Simulation summary

Formula  Space group  System  Method  Remark  Result
surface step Mo(CH2CHCHCH2)3* + O* → Mo(CH2CHCHCH2)2(CH2CHCCH2)* + OH* on the (110) face of molybdenum  -  -  harmonic transition-state theory on rev-vdW-DF2  this method missed its lab check on barriers; the barrier may be far too high, as the path may not begin at the reactant's lowest pose  log10(kf/s⁻¹) at 200 °C, per site at unit coverages -11.7; log10(kf/s⁻¹) at 300 °C, per site at unit coverages -7.4; log10(kf/s⁻¹) at 400 °C, per site at unit coverages -4.3; log10 of the site-normalized backward rate constant in s⁻¹ at unit coverages, 300 °C -0.2
α-cristobalite SiO2 (101) with a trimethylsiloxy grafting density of 2.4 nm⁻² and a surface OH density of 2.4 nm⁻²  -  C atom (in a molecule with no bond to the surface; bonded to 3 H and N; C-N 1.45 Å; one of 7 alike) of intact adsorbed Sn(NMe2)4, adsorption density 0.61 nm⁻²  r2SCAN on r2SCAN+rVV10 geometries  one of several forms of this termination; at best metastable, as a reacted form is lower  C Bader charge (ground state) 0.34 e; Bader atomic charge q(C) in the core-hole final state, hole charge counted -0.77 e; increase in the adsorbate's Bader electron population with the core hole (an overestimate of the charge transfer) 0.06; spread of the C 1s initial-state shifts across like atoms (highest minus lowest) 0.23 eV
antipolar Pbca Hf0.5Zr0.5O2 (001) slab in vacuum (6 cation layers)  -  indexed on a 10.0 × 5.2 × 5.1 Å cell, Hf and Zr in alternate planes, bare, doped with 1 Ge for Hf per 53 Å² cell, dopants in the outermost cation layer  r2SCAN+rVV10  not checked against measurements; the k-mesh can miss a band edge  depth of the valence band maximum below the vacuum level of the face near the dopants 7.29 eV; VBM depth below the far-side vacuum level 7.07 eV; χ (dopant-side surface) 3.31 eV; far-side electron affinity 3.09 eV; calculated bandgap (counting any surface states) 3.98 eV
wurtzite AlN  P63mc  Zn on Al's site next to Zn on Al's site, charge 0, spin 1, about Cs symmetry, nucleus: Al with 4 N at 1.87 to 1.90 Å, 4.38 Å from the atom with the most spin, mean of 2 alike  PBEsol on HSE06 geometries  not a gapped ground state in this method; sensitive to the k-mesh  ²⁷Al nuclear quadrupole coupling constant (NQCC) 4.08 MHz; net spin within the atom's Voronoi cell 0.001 electrons
amorphous In-Ga-Zn-O (In:Ga:Zn = 1:1:4)  -  O atom (bonded to 1 In, 1 Ga and 1 Zn; 3.24 Å from the defect) at an O vacancy holding two H (charge +2; as one H on metal and a hydroxyl; the missing O was bonded to 1 In, 1 Ga and 2 Zn; nearest metals Ga at 1.9 Å, Zn at 2.0 Å, In at 2.6 Å, Ga at 3.3 Å and Zn at 3.5 Å)  r²SCAN  not checked against measurements; a learned potential made the glass; the structure isn't a minimum in HSE06; without the cell's charged background, about 0.2 eV higher per unit of positive charge; with the core hole its sign may differ  initial-state O 1s binding energy relative to the average for oxygen in the defect-free film -0.29 eV; O 1s binding energy shift in the initial-state approximation, relative to the same atom without the defect -0.04 eV
cadmium telluride  -  Ag_Cd–Na_Cd pair, charge 0, Cs symmetry, local vibrational mode: the highest of 4 found about its light atoms  r²SCAN  may lie within the host's longitudinal optical band  fraction of the mode's kinetic energy on a nearby Cd atom 0.04; vibration angle of the defect's Na atom from a ⟨110⟩ direction 2 degrees
amorphous In-Ga-Zn oxide (In:Ga:Zn = 3:1:1)  -  O atom (neighbours Ga at 1.81 Å (which has 4 O), Zn at 1.99 Å (4 O), In at 2.17 Å (5 O); 2.47 Å from the defect) at an O vacancy (charge +2; the missing O was bonded to 2 In, 1 Ga and 1 Zn; nearest metals Zn at 2.3 Å, In at 2.5 Å, In at 2.7 Å, Ga at 2.9 Å and In at 3.1 Å)  LAK ΔSCF on r2SCAN geometries  not checked against measurements; a learned potential made the glass; without the cell's charged background, about 0.2 eV higher per unit of positive charge  O 1s core-level binding energy shift relative to the O average in the defect-free film 0.33 eV
aqueous cleavage of the Si-Sb bond of SiH2(OH)-SbH2 (a cluster model of antimony-doped silicon) by water (helped by H3PO4)  -  3 additional explicit water molecules, 1 M etchant, direct pathway without adduct formation  r2SCAN-D4/SMD//B3LYP-D4  this method missed its lab check  Gibbs energy change ΔG for forming the prereaction complex from the separated reactants at 25 °C 21.1 kJ/mol; free energy of TS1 with respect to the isolated reactants at 25 °C (Si–O bond forming, Si–Sb bond breaking, hydrogen transfer) 68.0 kJ/mol; ΔG(separated reactants → intermediate) at 25 °C, with the bond cleaved and a new substituent on the central atom 47.1 kJ/mol; Gibbs free energy of the second transition state (H transfer) relative to the separated reactants at 25 °C 48.4 kJ/mol; ΔG of the product complex vs. separated reactants (25 °C) -50.2 kJ/mol
borosilicate glass with four B to 15 Si (modelled as Si30B8O72)  -  reaction Si-O + NH3 → Si-NH2 + H-O of one molecule with one Si-O bond, at one 1.61 Å bond picked as typical, with the attacked Si bonded to 4 O, and the leaving O to 2 Si at an angle of 144° to the bond  rev-vdW-DF2 on r2SCAN+rVV10 geometries  the same calculation in r2SCAN+rVV10 missed its lab check on reaction energies; the glass is a bond-switching model  product-state energy with the free molecule plus empty glass as the zero of energy (negative = more stable) 0.80 eV
Mg-doped tetragonal (P42/nmc) Hf0.5Zr0.5O2 with Mg on 6.25% of cation sites and compensating vacancies on 3.12% of O sites  -  εxx = εyy = -2% referred to the polar phase's (001) plane, this phase's own lowest-energy orientation, one SQS realization, Hf15Zr15Mg2O62  r2SCAN+rVV10  -  mean biaxial stress (tension positive) -3.9 GPa
α-AlF3  R-3c  interstitial Ar  r2SCAN with HSE06 band edges  a lower state may be missing; the carriers may be the host's own; a charge may not be stable; a further charge may be stable  most positive thermodynamically stable charge state 1 e
interstitial O near the interface of SiO2 on the polar faces of 4H-SiC  -  2.2 Å into the 4H-SiC from interface 2, the C face, (000-1), of 4H-SiC against SiO2, bonded to 3 Si at charge +2, bonded to 1 C + 2 Si at charge -2  r²SCAN  one site in one model; shallow levels aren't counted; includes a wider rearrangement of the stack; involves a charge that breaks a bond of the interface's own; the defect moves or rebonds away from this site; its depth differs with its charge  favored charge state with the Fermi energy at the 4H-SiC VBM 2 e; q at EF = E_CBM (4H-SiC) -2 e
excess Tl atom dissolved in fluorosilicate glass (SiOF) at 7% F  -  q = +1 e, averaged over the simulation cells  r2SCAN+rVV10 on r2SCAN geometries  not checked against measurements; the glass is a bond-switching model  ΔE‡ for 10 Å migration from the lowest-energy site 1.11 eV
hydroxylated m-HfO2(-111) (2.3 terminal OH and 2.3 μ-OH per nm²)  -  band of the symmetric Hf-O stretch of OH bonded to two Hf (mixed with the symmetric Hf-O stretch of O bonded to two Hf; 3 modes per cell) at the reacting site before the step (O)2HfCl2* + H2O → (O)2HfCl(OH)* + HCl (earlier: HfCl4 binds at O-H and loses Cl as HCl, then the grafted group loses Cl as HCl to another O-H), cell covering 1.3 square nanometres  rev-vdW-DF2  such values missed their lab check in r2SCAN+rVV10; less sure, as it couples to atoms that were held  intensity-weighted centroid of the harmonic frequencies 465 1/cm
MoCl4 adsorbed on the silicon-terminated (112) face of tetragonal MoSi2 already covered with 8.1 chlorine atoms per square nanometer  -  1.24 nm² of surface per periodic cell  optB88-vdW//rev-vdW-DF2  the same calculation in rev-vdW-DF2 missed its lab check on clean surfaces; the surface itself rearranges; the layer has a lower arrangement that the search missed; may include a further rebuilding of the surface  adsorption energy E_ads (negative = bound) -0.56 eV
an N dangling bond (backed by three Ga) with added F near the interface of Al2O3 on GaN(0001)  -  1.3 Å into the GaN from interface 2, the N face, (000-1), of GaN against Al2O3  HISS  one site in one model; the site was built around H, so may be tight; a lower structure may be missing; the passivant doesn't stay bonded at the defect; the defect moves or rebonds away from this site; its depth differs with its charge; not checked against measurements  fluorine binding energy referenced to the isolated atom in the n-type limit (Fermi energy at the CBM of GaN, positive if favorable) 4.09 eV
Ni2Al3  P-3m1  point defect F_i, 1 bar F2 atmosphere, in the absence of compound formation  r2SCAN+rVV10 on rescaled r2SCAN geometries  not checked against measurements; beyond the dilute limit, so only a formal value  log₁₀ solubility of F (F/host atomic ratio) at 100 °C 32.0; log₁₀ solubility of F (F/host atomic ratio) at 400 °C 16.0; log₁₀ solubility of F (F/host atomic ratio) at 800 °C 8.7
AlH(CH3)2/RuAl(110) with mixed Al/Ru termination  -  -  optB88-vdW//rev-vdW-DF2  the same calculation in rev-vdW-DF2 missed its lab check; some starts fell apart, so it may be short-lived  adsorption energy E_ads (negative = bound) -2.68 eV; formation energy w.r.t. Al(s) + CH4(g) + H2(g) -1.07 eV
gaseous SiF(CH2CH3)3  -  -  ωB97X-D3(BJ)  -  μ 1.81 D
GeSe2 in non-crystalline form  -  one Kr atom, most stable site in a single supercell, center 3.57 Å from the nearest unperturbed host atom, shortest guest–host distance d(Kr–Se) = 3.72 Å, static  r2SCAN+rVV10  a learned potential made the glass  krypton partial charge from Bader analysis -0.02 e; greatest distance moved by any atom of the glass 0.17 Å; energy cost of deforming the glass 0.02 eV
mono-Cl-terminated Si(100)-(2×1) (one Cl bonded to each dimer atom)  -  etch step (*Si)2(*SiCl)SiCl + H(g) → (*Si)(*SiCl)SiHCl + *Si• (H• breaking the Si-Si back bond), simulation cell with a 1.18 nm² cross-section parallel to the surface  transition-state theory on HSE06-D3(BJ)//r2SCAN+rVV10  this method missed its lab check on barriers; semilocal DFT tends to lower or remove radicals' barriers; the saddle may be that of another motion  log10 of the reaction rate per free site (s⁻¹) from the gas at 1 Torr and 25 °C 4.9; log10 of the reaction rate per free site (s⁻¹) from the gas at 1 Torr and 250 °C 5.1; log10 of the reaction rate per free site (s⁻¹) from the gas at 1 Torr and 600 °C 5.2
4H-silicon carbide  P6_3mc  P_C–Sc_Si pair, 4H polytype, charge +1, spin 1/2, on the quasi-cubic site of C and the quasi-cubic site of Si, about Cs symmetry, nucleus: Sc with 4 C at 2.07 to 2.37 Å and 1 P at 2.43 Å, part of the defect, 2.14 Å from the atom with the most spin  PBEsol on HSE06 geometries  transition-metal guests' couplings missed their lab check  isotropic ⁴⁵Sc hyperfine coupling constant A_iso -0.94 MHz; ⁴⁵Sc dipolar hyperfine coupling constant T (A∥ = a_iso + 2T) 23.6 MHz
gaseous GaCl2(dmp)  -  name: dichloro(3-dimethylaminopropyl)gallium  binary-encounter-Bethe (BEB) theory on G0W0 levels//ωB97X-D3(BJ)  not checked against measurements  electron collisional ionisation rate coefficient in a Maxwellian plasma with kT_e = 2 eV 5.6e-16 m³/s; electron collisional ionisation rate coefficient in a Maxwellian plasma with kT_e = 3 eV 5e-15 m³/s; electron collisional ionisation rate coefficient in a Maxwellian plasma with kT_e = 5 eV 3.4e-14 m³/s; electron collisional ionisation rate coefficient in a Maxwellian plasma with kT_e = 10 eV 1.8e-13 m³/s
excess Zn atom in non-crystalline Na2Si2O5  -  average of the lowest-energy sites of the cells  r2SCAN+rVV10 on r2SCAN geometries  not checked against measurements; a learned potential made the glass  trap level Et − Ev (2+/0) 2.74 eV